Simulation summary

Task: estimate the PET-MAD-S 1.6 (machine-learned potential) result for GaAl2P2As [I-4m2].
Answer: energy of formation -0.62 eV per atom

Q: What does vdW-DF-C09 give for rutile-type OsO2?
A: The energy of formation is -1.16 eV per atom.
Experimentally, it has a formation enthalpy of -70.4 kcal/mol (298 K).